Calculated properties

Crystal; Symmetry; Case; experiment; Functional; low-frequency dielectric constant
Sr2ScSbO6; I4/m; under biaxial strain of +0.8% in the (110) plane; unstrained Sr2ScSbO6 (tetragonal): static permittivity 12.5 (at 1 MHz); DFT (PBEsol); 23.5